Computed values

ωB97M-V//ωB97X-D3(BJ) gives the gas-phase ligand exchange via proton transfer IrF6 + CH3CH(CH3)OH → Ir(CH3CH(CH3)O)F5 + HF an Eckart tunneling coefficient of the highest-lying transition state at 100 °C of 1, an Eckart tunneling coefficient of the highest-lying transition state at 200 °C of 1, an Eckart tunneling coefficient of the highest-lying transition state at 300 °C of 1 and an Eckart tunneling coefficient of the highest-lying transition state at 400 °C of 1.
ωB97M-V/SMD//B3LYP-D4 with 12 explicit outer waters predicts that the aqueous equilibrium [Pb(H2O)6]²⁺ + C2O4²⁻ ⇌ [Pb(C2O4)(H2O)3] + 3 H2O (ligand, in any protonation state: oxalate) (remark: this method missed its lab check; the method's mean absolute error on like measurements is 1.8 log units) has a common logarithm of the equilibrium binding constant at 25 °C of 7.5 and a standard Gibbs free energy of reaction at 25 °C of -43.0 kJ mol⁻¹.